Simulation summary

r2SCAN+rVV10 run on Hf3Cd3O (space group Fd-3m), (111) surface finished: surface energy = 1.39 J/m2
r²SCAN run on Zn5SeS4 (space group I-4, #82), (100) face finished: surface energy = 0.70 J/m2
r²SCAN run on xenotime ErPO4, (310) face finished: surface energy = 0.99 J/m2
r²SCAN run on Tc5Si3 (space group I4/mcm, #140), (100) face finished: surface energy = 2.32 J/m2